Compound	Case	Method	Remark	E_form [eV/atom]
TiGe3S4Se4	sheet	LDA	doubtful: it includes the strain energy of another functional's geometry	-0.42